First-principles data

Mo(NMe2)4 adsorbed on α-cristobalite SiO2(101) with 2.4 OSiMe3 and 2.4 OH per nm², coverage 0.61 per nm², intact; HSE06-D3//r2SCAN+rVV10 (remark: not checked against measurements; one of several forms of this termination); adsorption energy, negative when adsorption is favourable -0.71 eV
MoOCl4 adsorbed on fluorinated α-Al2O3(0001), with 15.3 bridging F per nm², coverage 0.73 per nm², intact; ωB97M-V//r2SCAN+rVV10 (remark: not checked against measurements); adsorption energy, negative when adsorption is favourable -0.51 eV